DFT results

compound, symmetry, case, functional, remark, result
In4Se3S, P1, -, HSE06+D3, doubtful: it relaxed to a cell whose proportions differ from the given one's by over 8%, "E_mix (ref. InSe and InS, both C2/m) 2.340 meV/atom"
intermetallic Ni4Au3, I4/mmm, "(100) face, 5.5 Å film", DFT (PBEsol), -, surface energy σ 1.57 J/m2
scandium molybdenum carbide (Sc2Mo2C3), P-1, -, DFT (r2SCAN), -, average DOS within approximately ±0.4 eV of the Fermi level 0.365 states/eV per atom
Ga3Se4, P-43m, -, DFT (PBEsol), -, average DOS within approximately ±0.4 eV of the Fermi level 0.374 states/eV per atom
BaSrRu2Te2O12, C2, -, DFT (r2SCAN), -, mean atomic volume 14.8 Å³/atom
K3TaSe2Po2, Fmm2, "tungsten-on-tantalum substitution (W_Ta), 1 in 4", DFT (PBEsol), doubtful: the cell isn't fully relaxed, substitutional energy 2.19 eV
In4SeS7, Cm, -, HSE06+D3(BJ), -, mean atomic volume 22.1 Å³/atom
stannite-type Cu2CdSnTe4, -, "zinc-on-cadmium substitution (Zn_Cd), 1 in 4", SCAN+rVV10, -, computed maximum bandgap in the neighbourhood of the Fermi energy 0.247 eV; computed energy separation between the highest filled and lowest empty states 0.000 eV